Computed values

The reaction Si-H + CH3OH → Si-OCH3 + H2 of one molecule with one Si-H bond in amorphous Si40C44H60 (SiC:H, [H] = 42 at.%) (one representative 1.48 Å bond, attacked Si coordinated by 1 H and 3 C, leaving H by 1 Si) was studied in r2SCAN+rVV10 (remark: this method missed its lab check on reaction energies; the glass is a bond-switching model), where its final-state energy relative to the free reactant molecule and pristine glass (by-product in the gas phase, negative if exoergic) equals 0.04 eV.